| formula | space group | theory | result |
|---|---|---|---|
| BaAg2GeSeS3 | Cm | r²SCAN+rVV10 | electron mass (at 2° from the normal to the ab plane) 0.19 m_e; electron mass (along b) 0.20 m_e; electron mass (at 2° from a) 0.32 m_e |
| TlScGeSe3 | P21/m | r²SCAN+rVV10 | field gradient Vzz (Ge) -6.53 ×10²¹ V/m²; field gradient's asymmetry (Ge) 0.32; quadrupole coupling size (Ge) 30.9 MHz; highest NQR line (Ge) 5.11 MHz |
| Y4AlSbS9 | Aea2 | DFT (r2SCAN) | volume 22 Å³/atom |
| GeSbTe | Pnna | r²SCAN+rVV10 | shear modulus 12.5 GPa; Young's modulus 32.0 GPa; Poisson ratio 0.28; density 5.50 g/cm³; hydrostatic bulk modulus 21.4 GPa; universal anisotropy index 2.0 |
| Sr3Ni2P3 | Cmcm | DFT (r2SCAN) | unscreened plasma energy of free electrons 1.94 eV; least unscreened plasma energy over polarisations 0.76 eV; lowest plasmon 14.01 eV; sunlight absorbed by an opaque piece 61 %; daylight through a 10 nm film 37 %; width of hyperbolic range 0.30 eV |
| Rb2NaPuO4 | P2/m | DFT (r2SCAN) | electron mass (along c) 11 m_e; electron mass (along b) 29 m_e |
| SiPF | P3m1 | r²SCAN+rVV10 | energy of formation -1.4 eV/atom |
| K2SrNpSe4 | P2/m | r²SCAN+rVV10 | mean electron mass 8.50 m_e |